compound, case, theory, remark, result
reaction SiHCl3* → SiCl3* + H* on Si-terminated PtSi(011) (axes b < a < c) precovered with 3.8 PF3 per nm², slab cell with a surface area of 1.58 nm², harmonic transition-state theory on optB88-vdW//rev-vdW-DF2, "the same calculation in rev-vdW-DF2 missed its lab check on clean surfaces' barriers; the layer has a lower arrangement that the search missed; may be too fast, as any rise to the separated fragments isn't counted", "log₁₀ of the forward rate constant kf (s⁻¹) at 200 °C 7.4; log₁₀ of the forward rate constant kf (s⁻¹) at 300 °C 8.2; log₁₀ of the forward rate constant kf (s⁻¹) at 400 °C 8.8; base-10 logarithm of the reaction probability per incident gas molecule at 300 °C, if not blocked by the layer -2.4"
surface step H₂* + Cl* → HCl* + H* on the mixed Ni/Si-terminated NiSi(111) surface carrying 6.9 preadsorbed Cl per nm², slab cell with a surface area of 1.16 nm², harmonic transition-state theory on optB88-vdW//rev-vdW-DF2, "the same calculation in rev-vdW-DF2 missed its lab check on clean surfaces' barriers; the layer rearranges into a higher form than its reference, and a lower one may exist", "log10(kf/s⁻¹) at 200 °C, per site at unit coverages -0.4; log10(kf/s⁻¹) at 300 °C, per site at unit coverages 1.3; log10(kf/s⁻¹) at 400 °C, per site at unit coverages 2.5; log10 kb (s⁻¹ per site, unit coverages) at 300 °C 8.1"
Al(CH₃)₃* dissociation into Al(CH₃)₂* and CH₃* on Cl-precovered Mo(110) (5.3 Cl/nm²), slab cell with a surface area of 1.12 nm², harmonic transition-state theory on rev-vdW-DF2, "this method missed its lab check on clean surfaces' barriers; an adsorbed state may be short-lived; the layer rearranges into a higher form than its reference, and a lower one may exist; may be too fast, as any rise to the separated fragments isn't counted", log₁₀ of the forward rate constant kf (s⁻¹) at 200 °C 11.8; log₁₀ of the forward rate constant kf (s⁻¹) at 300 °C 12.1; log₁₀ of the forward rate constant kf (s⁻¹) at 400 °C 12.4
scission of surface-bound SiI₃CH₃ into surface-bound CH₃ and SiI₃ on the Si/Ti termination of Ti₅Si₃(0001), -, harmonic transition-state theory on r2SCAN+rVV10//rev-vdW-DF2, "the same calculation in rev-vdW-DF2 missed its lab check on barriers; run without spin, with rev-vdW-DF2's change with spin added; the program warned about an electronic state; it probably has a faster way to split; only an estimate, as no saddle converged; further bonds break past the saddle", "log₁₀ of the forward rate constant kf (s⁻¹) at 200 °C 7.4; log₁₀ of the forward rate constant kf (s⁻¹) at 300 °C 8.5; log₁₀ of the forward rate constant kf (s⁻¹) at 400 °C 9.4; log10 kb (s⁻¹ per site, unit coverages) at 300 °C -14.0; log10 of the reactive sticking probability at 300 °C 0.0"
"CH₃NH₂(ads) → CH₃(ads) + NH₂(ads) on η2-phase CuAl(001), Al/Cu-terminated, Miller indices referred to axes b < c < a", -, harmonic transition-state theory on r2SCAN+rVV10//rev-vdW-DF2, the same calculation in rev-vdW-DF2 missed its lab check on barriers, "log₁₀ of the forward rate constant kf (s⁻¹) at 200 °C -7.4; log₁₀ of the forward rate constant kf (s⁻¹) at 300 °C -3.8; log₁₀ of the forward rate constant kf (s⁻¹) at 400 °C -1.3; log10 kb (s⁻¹ per site, unit coverages) at 300 °C -13.0; log10 of the reactive sticking probability at 300 °C -8.2"
the reaction cyclo[CH2CH2CHCHCH2CHCHCH]* + O* → cyclo[CCHCH2CH2CHCHCH2CH]* + OH* on Pt(111), -, harmonic transition-state theory on rev-vdW-DF2, this method missed its lab check on barriers, "log10(kf/s⁻¹) at 200 °C, per site at unit coverages -1.9; log10(kf/s⁻¹) at 300 °C, per site at unit coverages 0.7; log10(kf/s⁻¹) at 400 °C, per site at unit coverages 2.6; log10 kb (s⁻¹ per site, unit coverages) at 300 °C 0.9"
CH₃O* dissociation to HCHO* + H* over ε-TaN(10-11) with N termination, -, harmonic transition-state theory on r2SCAN+rVV10//rev-vdW-DF2, the same calculation in rev-vdW-DF2 missed its lab check on barriers, "log₁₀ of the forward rate constant kf (s⁻¹) at 200 °C 1.4; log₁₀ of the forward rate constant kf (s⁻¹) at 300 °C 3.3; log₁₀ of the forward rate constant kf (s⁻¹) at 400 °C 4.7; log10 kb (s⁻¹ per site, unit coverages) at 300 °C -3.6"
CH₃CH₂CH₂* dissociation to CH₃CHCH₂* + H* at the (100) surface of rhodium, -, harmonic transition-state theory on RPBE//rev-vdW-DF2, -, "log₁₀ of the forward rate constant kf (s⁻¹) at 200 °C 9.1; log₁₀ of the forward rate constant kf (s⁻¹) at 300 °C 9.7; log₁₀ of the forward rate constant kf (s⁻¹) at 400 °C 10.2; log10 kb (s⁻¹ per site, unit coverages) at 300 °C 6.7"
the reaction OH* → H* + O* on Si-terminated Mo3Si(110) precovered with 11.8 O per nm², 1.35 nm² cell, harmonic transition-state theory on r2SCAN+rVV10//rev-vdW-DF2, "the same calculation in rev-vdW-DF2 missed its lab check on clean surfaces' barriers; the surface itself rearranges; the layer has a lower arrangement that the search missed; the layer rearranges into a higher form than its reference, and a lower one may exist", log₁₀ of the forward rate constant kf (s⁻¹) at 200 °C -0.3; log₁₀ of the forward rate constant kf (s⁻¹) at 300 °C 1.9; log₁₀ of the forward rate constant kf (s⁻¹) at 400 °C 3.5
elementary step Hf(CH₃)₂* → Hf(CH₂)(CH₃)* + H* on the Si-terminated (210) surface of HfSi (cell with b < c < a), -, harmonic transition-state theory on r2SCAN+rVV10//rev-vdW-DF2, the same calculation in rev-vdW-DF2 missed its lab check on barriers, "log₁₀ of the forward rate constant kf (s⁻¹) at 200 °C 2.8; log₁₀ of the forward rate constant kf (s⁻¹) at 300 °C 4.5; log₁₀ of the forward rate constant kf (s⁻¹) at 400 °C 5.8; log10 kb (s⁻¹ per site, unit coverages) at 300 °C 7.9"
step Ru(acac)3* → Ru(CH₃C(O)CHC(CH₂)O)(acac)2* + H* on an Ru(10-15) slab carrying 8.9 preadsorbed H per nm², "1.69 nm² cell, acac: acetylacetonate", harmonic transition-state theory on optB88-vdW//rev-vdW-DF2, "the same calculation in rev-vdW-DF2 missed its lab check on clean surfaces' barriers; may be too fast, as any rise to the separated fragments isn't counted", "log₁₀ of the forward rate constant kf (s⁻¹) at 200 °C 11.4; log₁₀ of the forward rate constant kf (s⁻¹) at 300 °C 11.6; log₁₀ of the forward rate constant kf (s⁻¹) at 400 °C 11.8; base-10 logarithm of the reaction probability per incident gas molecule at 300 °C, if not blocked by the layer 0.0"
scission of surface-bound CC(O)CCO into surface-bound CC(C)O and CO on Ir(100), -, harmonic transition-state theory on RPBE//rev-vdW-DF2, -, "log₁₀ of the forward rate constant kf (s⁻¹) at 200 °C 9.1; log₁₀ of the forward rate constant kf (s⁻¹) at 300 °C 9.8; log₁₀ of the forward rate constant kf (s⁻¹) at 400 °C 10.3; log10 kb (s⁻¹ per site, unit coverages) at 300 °C 1.6"